First-principles data

According to GGA-PBE, F6GdMnNa (P3) has a density of 5.12 g/cm³, an energy above competing phases of 40 meV/atom and a cohesive energy of 4.90 eV/atom.

According to r²SCAN, delafossite AgLuO2 has a density of 8.31 g/cm³ and an energy above competing phases of -4 meV/atom.

According to r²SCAN+rVV10, Tl2Al4Te9 (P4/m) has a net moment of 0.00 μB per atom.

According to r²SCAN+U, CuF6NiRb2 (P4/mbm) has a calculated band gap of 1.39 eV.

At the r²SCAN level, MgBeO2 (Pna21) shows a volume of 9.0 Å³ per atom.

According to r²SCAN, ScRhGe2 (Pnma) has an energy of formation of -0.78 eV per atom.

According to HSE, Hg2Se4Sn (I-4) has a calculated least direct gap of 1.01 eV.

According to HSE, Cs2AgSbI6 (Fm-3m) has a calculated band gap of 0.94 eV.